r2SCAN gives the Ge_Si–Naᵢ complex in α-quartz silica (in the q = +1 charge state) a Bader atomic charge at a single O site (distance to defect centre: 1.3 Å) of -1.48 e, a Bader atomic charge at a single O site (distance to defect centre: 2.1 Å) of -1.46 e, a Bader atomic charge at a single O site (distance to defect centre: 2.2 Å) of -1.45 e, a Bader atomic charge at a single Si site (distance to defect centre: 2.6 Å) of 3.25 e, a Bader atomic charge at a single O site (distance to defect centre: 2.6 Å) of -1.64 e and an average partial charge from Bader analysis of 2 oxygen atoms 2.9 Å away from the defect center of -1.64 e.

r²SCAN on r²SCAN+rVV10 geometries gives a surface O atom (bonded to 2 Hf, and to C of the adsorbate; 0.9 Å below the adsorbate-free surface's top heavy atom) beside intact adsorbed MeCHO on hydroxylated monoclinic HfO2(-111), with 2.3 terminal OH and 2.3 bridging OH per nm² (coverage 0.76 per nm²) (remark: a bond of the surface opens) a ground-state Bader charge of O of -1.24 e and a Bader charge of O with the core hole (hole charge included) of -0.75 e.

r²SCAN on r²SCAN+rVV10 geometries gives a surface O atom (bonded to H and 3 Al; 2.2 Å below the surface's top heavy atom; one of 7 alike) of hydroxylated α-Al₂O₃(0001) surface with 5.1 terminal and 5.1 bridging OH groups per nm² a ground-state Bader charge of O of -1.53 e and a Bader charge of O with the core hole (hole charge included) of -0.94 e.